Computed values

formula  space group  method  result
Gd3RbTl2S6  C2/m  PBEsol  average nearest-neighbor distance around Tl (CN = 6) 3.211 Å; average nearest-neighbor distance around Rb (CN = 6) 3.232 Å
Tl2Ti2O7  C2/m  r2SCAN  average nearest-neighbor distance around Tl (CN = 6) 2.261 Å
Tl4InBr3I2  C2/m  r2SCAN  average nearest-neighbor distance around Tl (CN = 6) 3.428 Å; average nearest-neighbor distance around In (CN = 6) 3.448 Å